* Ca3Si2P4 in P2_1/c, no. 14, (010)-oriented surface, Ca2P termination above P, from the bulk band edges: hybrid DFT (HSE06) conduction band minimum below the vacuum level 3.12 eV
* MgHg3S4 in P-43m, no. 215, (110)-oriented surface, a half layer of Hg2S2 termination above MgHgS2, from the bulk band edges: r²SCAN+rVV10 conduction band minimum below the vacuum level 6.34 eV
* CaFe2O4-type BaDy2S4, (001)-oriented surface, S termination above BaS, from the bulk band edges: hybrid DFT (HSE06) (remark: 4f levels left out) conduction band minimum below the vacuum level 3.58 eV
* C16H16I2O14Zn2 in C2, no. 5, (10-1)-oriented surface, O (out of HO) termination above O (out of HO), 2 H, C (out of COI), OI (out of COI), H (out of HO), H (out of HO) and CH, from the bulk band edges: hybrid DFT (HSE06) conduction band minimum below the vacuum level 3.15 eV
* Cu5O2(AsO4)2 in P-1, (001) surface, ending in Cu over O, from the bulk band edges: DFT (r2SCAN) conduction band minimum below the vacuum level 5.48 eV
* B1 cesium fluoride, (110)-oriented surface, CsF termination above CsF, from the bulk band edges: hybrid DFT (HSE06) conduction band minimum below the vacuum level -0.47 eV
* Li2AgSb in F-43m, no. 216, (331)-oriented surface, a half layer of Li termination above Ag, from the bulk band edges: hybrid DFT (HSE06) conduction band minimum below the vacuum level 2.67 eV
* Ca2InNbO6 in P2_1/c, no. 14, (010)-oriented surface, O termination above O, from the bulk band edges: hybrid DFT (HSE06) conduction band minimum below the vacuum level 3.02 eV
* MgNi2O4 in I4_1/a, no. 88, (101)-oriented surface, 2 O termination above Mg, from the bulk band edges: hybrid DFT (HSE06) conduction band minimum below the vacuum level 5.07 eV
* CH5B9Br5Cs in P4/nmm, no. 129, (001)-oriented surface, a half layer of Cs termination above Br, from the bulk band edges: r²SCAN+rVV10 conduction band minimum below the vacuum level 1.46 eV
* Rb4Mg3H10 in Cmce, no. 64, (001)-oriented surface, a half layer of H termination above Mg, from the bulk band edges: hybrid DFT (HSE06) conduction band minimum below the vacuum level 1.04 eV
* anorpiment (As2S3) in P-1, (001) surface, ending in S over As, S, As, S and S, from the bulk band edges: r²SCAN+rVV10 conduction band minimum below the vacuum level 3.67 eV
* Li7NbO6 in R3, no. 146, (11-23)-oriented surface, Li termination above Li and Li, from the bulk band edges: DFT (r2SCAN) conduction band minimum below the vacuum level 0.62 eV
* C13H13AgN4O3S in P-1, (-111) surface, ending in half a plane of H over CH, from the bulk band edges: hybrid DFT (HSE06) conduction band minimum below the vacuum level 3.16 eV
* antiperovskite Ca3PbO, (111)-oriented surface, a half layer of O termination above Ca3Pb, from the bulk band edges: DFT (r2SCAN) conduction band minimum below the vacuum level 3.25 eV
* BaSF in C2/m, no. 12, (110)-oriented surface, Ba termination above F, from the bulk band edges: hybrid DFT (HSE06) conduction band minimum below the vacuum level 0.68 eV